DFT results

interstitial W in a-SiCN:H with 21 at.% H, in the 0 charge state, mean over the most stable site of each cell / r2SCAN (remark: this method missed its lab check; the glass is a bond-switching model; the guest binds to a flaw of the glass in some cells) / nearest-neighbour distance from W 1.82 Å